DFT results

Task: estimate the r2SCAN result for the Mössbauer hyperfine parameters of 193Ir in Mo2CoIr [Pmm2].
Answer: Ir isomer shift relative to Ir metal 1.50 mm/s

Q: What does r2SCAN give for the Mössbauer hyperfine parameters of 193Ir in HfRu2IrB [P4/mmm]?
A: The Ir isomer shift relative to Ir metal is 0.34 mm/s.

Task: estimate the r2SCAN result for the Mössbauer hyperfine parameters of 193Ir in Rb3Na2IrO6 [C2/m].
Answer: Ir isomer shift relative to Ir metal 1.47 mm/s

Task: estimate the r2SCAN result for the 193Ir Mössbauer spectrum of IrZn3 [I4/mmm].
Answer: Ir isomer shift relative to Ir metal -0.79 mm/s

Task: estimate the r2SCAN result for the Mössbauer hyperfine parameters of 193Ir in Fe3Ni6Ir [P2_1/m].
Answer: Ir isomer shift relative to Ir metal 0.93 mm/s

Q: What does r2SCAN give for the 193Ir Mössbauer spectrum of Li4IrTcO6 [C2]?
A: The Ir isomer shift relative to Ir metal is -1.16 mm/s.

Q: What does r2SCAN give for the 193Ir Mössbauer spectrum of Ti2RhIr [Cmmm]?
A: The Ir isomer shift relative to Ir metal is 1.55 mm/s.

Q: What does r2SCAN give for the Mössbauer hyperfine parameters of 193Ir in YIrIn4Ga [P4/mmm]?
A: The Ir isomer shift relative to Ir metal is -0.68 mm/s.

Task: estimate the r2SCAN result for the Mössbauer hyperfine parameters of 193Ir in MnRuIrSn [F-43m].
Answer: Ir isomer shift relative to Ir metal -0.92 mm/s

Task: estimate the r2SCAN result for the Mössbauer hyperfine parameters of 193Ir in Ba2IrCuGa6 [R-3m].
Answer: Ir isomer shift relative to Ir metal -0.04 mm/s

Task: estimate the r2SCAN result for the Mössbauer hyperfine parameters of 193Ir in Mn2Ir6B [Fm-3m].
Answer: Ir isomer shift relative to Ir metal 0.06 mm/s

Q: What does r2SCAN give for the Mössbauer hyperfine parameters of 193Ir in Ir2Ge3 [R-3c]?
A: The Ir isomer shift relative to Ir metal is 0.56 mm/s.

Task: estimate the r2SCAN result for the Mössbauer hyperfine parameters of 193Ir in Co2NiIrAl4 [R-3m].
Answer: Ir isomer shift relative to Ir metal 0.46 mm/s

Q: What does r2SCAN give for the Mössbauer hyperfine parameters of 193Ir in Nb2Co3Ir [P6_3/mmc]?
A: The Ir isomer shift relative to Ir metal is 1.84 mm/s.

Q: What does r2SCAN give for the Mössbauer hyperfine parameters of 193Ir in CoGeIrO6 [P-31c]?
A: The Ir isomer shift relative to Ir metal is 0.57 mm/s.

Task: estimate the r2SCAN result for the 193Ir Mössbauer spectrum of MnIr2Ga8 [C2/m].
Answer: Ir isomer shift relative to Ir metal 0.10 mm/s

Q: What does r2SCAN give for the Mössbauer hyperfine parameters of 193Ir in Ir3Si7 [Im-3m]?
A: The Ir isomer shift relative to Ir metal is 0.57 mm/s.

Q: What does r2SCAN give for the Mössbauer hyperfine parameters of 193Ir in La3Ir2In3 [C2/m]?
A: The Ir isomer shift relative to Ir metal is 0.92 mm/s.

Q: What does r2SCAN give for the Mössbauer hyperfine parameters of 193Ir in IrGaGe [F-43m]?
A: The Ir isomer shift relative to Ir metal is 0.72 mm/s and the electric quadrupole splitting at the iridium nucleus is 0.00 mm/s.

Q: What does r2SCAN give for the Mössbauer hyperfine parameters of 193Ir in Ni2IrSe4 [Imma]?
A: The Ir isomer shift relative to Ir metal is -0.56 mm/s.

Q: What does r2SCAN give for the Mössbauer hyperfine parameters of 193Ir in Cs2Pa3IrO12 [C2/m]?
A: The Ir isomer shift relative to Ir metal is 1.69 mm/s.

Q: What does r2SCAN give for the Mössbauer hyperfine parameters of 193Ir in Ir2AuGa2 [P4/mbm]?
A: The Ir isomer shift relative to Ir metal is -0.74 mm/s.

Q: What does r2SCAN give for the Mössbauer hyperfine parameters of 193Ir in V5Ru4Ir [P4/mmm]?
A: The Ir isomer shift relative to Ir metal is 1.00 mm/s.

Q: What does r2SCAN give for the 193Ir Mössbauer spectrum of CaIr2Zn4 [I4/mmm]?
A: The Ir isomer shift relative to Ir metal is -0.47 mm/s.

Q: What does r2SCAN give for the Mössbauer hyperfine parameters of 193Ir in MnIrPt14 [Amm2]?
A: The Ir isomer shift relative to Ir metal is -0.44 mm/s.

Task: estimate the r2SCAN result for the Mössbauer hyperfine parameters of 193Ir in ScHfFeIr [F-43m].
Answer: Ir isomer shift relative to Ir metal 2.01 mm/s

Q: What does r2SCAN give for the 193Ir Mössbauer spectrum of LaIrSi [P21/c]?
A: The Ir isomer shift relative to Ir metal is 1.23 mm/s.

Q: What does r2SCAN give for the Mössbauer hyperfine parameters of 193Ir in Y4IrAg3 [R-3m]?
A: The Ir isomer shift relative to Ir metal is 1.97 mm/s.

Q: What does r2SCAN give for the Mössbauer hyperfine parameters of 193Ir in WNi8Ir2 [P-1]?
A: The Ir isomer shift relative to Ir metal is 0.92 mm/s.

Q: What does r2SCAN give for the Mössbauer hyperfine parameters of 193Ir in Ti3Ir2CuGaAl2 [Amm2]?
A: The Ir isomer shift relative to Ir metal is 1.23 mm/s.

Task: estimate the r2SCAN result for the Mössbauer hyperfine parameters of 193Ir in HfZr2IrCu2Al3 [Amm2].
Answer: Ir isomer shift relative to Ir metal 1.38 mm/s

Task: estimate the r2SCAN result for the Mössbauer hyperfine parameters of 193Ir in InIrSe3 [C2/m].
Answer: Ir isomer shift relative to Ir metal -1.01 mm/s